[MACE-MPA-0 (machine-learned potential)] GaInCu2O4 (space group P-3m1, #164): GH = 43.82 GPa, polycrystalline Young's modulus (Hill) = 118.1 GPa, elastic tensor component C11 = 176.9 GPa, elastic tensor component C12 = 83.61 GPa, elastic tensor component C13 = 87.24 GPa, elastic tensor component C33 = 336.9 GPa
[Stillinger-Weber (force field)] Zn3HgCdS5 (space group R3m, #160): GH = 31.70 GPa, polycrystalline Young's modulus (Hill) = 84.49 GPa, elastic tensor component C11 = 134.7 GPa, elastic tensor component C12 = 61.45 GPa, elastic tensor component C13 = 58.51 GPa, elastic tensor component C33 = 131.1 GPa
[PET-OMat-S+D3(BJ) (machine-learned potential)] Te7Se5 (space group P1, #1): GH = 13.93 GPa, polycrystalline Young's modulus (Hill) = 36.33 GPa, ω_max(Γ) of the simulation cell = 181.9 cm^-1, ΔH_mix from the P3121 end members Te and Se = -3.360 meV/atom, Hill-averaged Poisson ratio = 0.304, longitudinal sound velocity vl (polycrystalline) = 2.843 km s⁻¹
[PBEsol] Mg3ZnSe2S2 (space group P4/mmm): GH = 48.44 GPa, polycrystalline Young's modulus (Hill) = 119.8 GPa
[MACE-MPA-0 (machine-learned potential)] InNi6Fe (space group P4/mmm, #123): GH = 81.85 GPa, polycrystalline Young's modulus (Hill) = 212.3 GPa, elastic tensor component C11 = 246.7 GPa, elastic tensor component C12 = 137.0 GPa, elastic tensor component C13 = 140.3 GPa, elastic tensor component C33 = 241.5 GPa
[MACE-MPA-0 (machine-learned potential)] Al2Mo4CN (space group P-3m1, #164): GH = 83.60 GPa, polycrystalline Young's modulus (Hill) = 218.6 GPa, elastic tensor component C11 = 277.5 GPa, elastic tensor component C12 = 106.8 GPa, elastic tensor component C13 = 162.7 GPa, elastic tensor component C33 = 305.2 GPa
[PBE] CdPbSeTe (space group R3m, #160): GH = 18.71 GPa, polycrystalline Young's modulus (Hill) = 49.60 GPa, elastic tensor component C11 = 71.11 GPa, elastic tensor component C12 = 34.99 GPa, elastic tensor component C13 = 36.67 GPa
[PET-OMat-S (machine-learned potential)] Bi3SbS3Te3 (space group Cm, #8): GH = 8.70 GPa, polycrystalline Young's modulus (Hill) = 21.32 GPa
[MEAM (force field)] FeCo4 (space group C2/m): GH = 76.22 GPa, polycrystalline Young's modulus (Hill) = 203.4 GPa, Hill-averaged Poisson ratio = 0.334, longitudinal sound velocity vl (polycrystalline) = 5.968 km s⁻¹, transverse wave speed cT in a polycrystalline solid = 2.977 km s⁻¹, Debye temperature from elastic constants = 443.7 K
[PET-OMat-S (machine-learned potential)] NbTaVC3 (space group Imm2, #44): GH = 173.0 GPa, polycrystalline Young's modulus (Hill) = 432.0 GPa
[SevenNet-l3i5 (machine-learned potential)] Fe2TeS3 (space group Pm, #6): GH = 53.25 GPa, polycrystalline Young's modulus (Hill) = 138.4 GPa, ω_max(Γ) of the simulation cell = 417.4 cm^-1, mixing enthalpy with respect to Pnnm FeTe2 and Pnnm FeS2 = 92.76 meV/atom, Hill-averaged Poisson ratio = 0.299, longitudinal sound velocity vl (polycrystalline) = 5.570 km s⁻¹
[MEAM (force field)] Co3Cu (space group Pm-3m): GH = 79.82 GPa, polycrystalline Young's modulus (Hill) = 208.2 GPa, ω_max(Γ) of the simulation cell = 232.4 cm^-1, ΔH_mix from the Fm-3m end members Cu and Co = 131.0 meV/atom, Hill-averaged Poisson ratio = 0.304, longitudinal sound velocity vl (polycrystalline) = 5.688 km s⁻¹
[SevenNet-l3i5 (machine-learned potential)] Al5GaSb3As3 (space group Pm, #6): GH = 23.10 GPa, polycrystalline Young's modulus (Hill) = 61.08 GPa, ω_max(Γ) of the simulation cell = 328.7 cm^-1, mixing enthalpy with respect to Pm GaAl5Sb6 and Pm GaAl5As6 = 35.30 meV/atom, Hill-averaged Poisson ratio = 0.322, HV (empirical estimate) = 3.488 GPa
[MACE-MPA-0 (machine-learned potential)] HfZr4O10 (space group I4/m): GH = 85.74 GPa, polycrystalline Young's modulus (Hill) = 229.2 GPa, elastic tensor component C11 = 458.9 GPa, elastic tensor component C12 = 152.5 GPa, elastic tensor component C13 = 89.96 GPa, elastic tensor component C33 = 523.0 GPa
[PET-OMAD-S (machine-learned potential)] Al4MoTi (space group C2/m, #12): GH = 79.16 GPa, polycrystalline Young's modulus (Hill) = 195.6 GPa
[PBEsol] AlIn4Sb5 (space group Cm, #8): GH = 21.93 GPa, polycrystalline Young's modulus (Hill) = 56.48 GPa, Hill-averaged Poisson ratio = 0.288, HV (empirical estimate) = 3.311 GPa, longitudinal sound velocity vl (polycrystalline) = 3.679 km s⁻¹, transverse wave speed cT in a polycrystalline solid = 2.008 km s⁻¹
[SevenNet-l3i5 (machine-learned potential)] AlGa2AsSb2 (space group P3m1, #156): GH = 20.08 GPa, polycrystalline Young's modulus (Hill) = 52.00 GPa, elastic tensor component C11 = 68.20 GPa, elastic tensor component C12 = 27.25 GPa, elastic tensor component C13 = 27.22 GPa, elastic tensor component C33 = 81.45 GPa
[EAM (force field)] NiPtFe (space group P3m1, #156): GH = 47.57 GPa, polycrystalline Young's modulus (Hill) = 130.5 GPa, elastic tensor component C11 = 272.1 GPa, elastic tensor component C12 = 146.9 GPa, elastic tensor component C13 = 108.9 GPa, elastic tensor component C33 = 260.8 GPa
[MACE-MPA-0 (machine-learned potential)] Ag3CuO2 (space group R-3m, #166): GH = 1.87 GPa, polycrystalline Young's modulus (Hill) = 5.55 GPa, ω_max(Γ) of the simulation cell = 580.8 cm^-1, mixing enthalpy with respect to Pn-3m Cu2O and Pn-3m Ag2O = -11.85 meV/atom, Hill-averaged Poisson ratio = 0.486
[PBE] WO3 (space group P4/nmm): GH = 86.82 GPa, polycrystalline Young's modulus (Hill) = 216.0 GPa, elastic tensor component C11 = 326.2 GPa, elastic tensor component C12 = 180.8 GPa, elastic tensor component C13 = 78.13 GPa, elastic tensor component C44 = 54.64 GPa
[PET-OMat-S (machine-learned potential)] NbMnO4 (space group I-4m2, #119) (remark: doubtful: it relaxed to a cell whose proportions differ from the given one's by over 8%): GH = 46.35 GPa, polycrystalline Young's modulus (Hill) = 126.3 GPa, elastic tensor component C11 = 311.0 GPa, elastic tensor component C12 = 114.0 GPa, elastic tensor component C13 = 106.5 GPa, elastic tensor component C33 = 169.1 GPa
[SevenNet-0 (machine-learned potential)] Li2CuAgGa4S8 (space group Amm2): GH = 22.94 GPa, polycrystalline Young's modulus (Hill) = 59.84 GPa, ω_max(Γ) of the simulation cell = 365.8 cm^-1, mixing enthalpy with respect to I-42m LiCuGa2S4 and I-42m LiAgGa2S4 = 5.357 meV/atom
[rigid-ion Morse (force field)] SnMg4SiO8 (space group F-43m, #216): GH = 57.57 GPa, polycrystalline Young's modulus (Hill) = 153.1 GPa, ω_max(Γ) of the simulation cell = 894.0 cm^-1, mixing enthalpy with respect to Fd-3m Mg2SiO4 and Fd-3m Mg2SnO4 = 29.05 meV/atom
[PBEsol] HgCdSTe (space group R3m, #160) (remark: doubtful): GH = 13.02 GPa, polycrystalline Young's modulus (Hill) = 35.82 GPa, elastic tensor component C11 = 68.01 GPa, elastic tensor component C12 = 38.58 GPa, elastic tensor component C13 = 35.22 GPa, elastic tensor component C33 = 80.34 GPa